crystal, symmetry, theory, spin Hall conductivity (HSE06) [ħ/e S/cm], SHC for spin along the spin-current direction (HSE06) [ħ/e S/cm]
RhH3, P4/nmm, "HSE06, intrinsic part, bands filled at 300 K", -4, 1
Bi3In, P-3m1, "HSE06, intrinsic part, bands filled at 300 K", 538, 460
Sn2Au2Li, Pmmn, "HSE06, intrinsic part, bands filled at 300 K", 310, 115
Mo3Bi2Te3, C2/m, "HSE06, intrinsic part, bands filled at 300 K", 107, 139
SnPa2Th2N4Te, P4/mmm, "HSE06, intrinsic part, bands filled at 300 K", -64, 102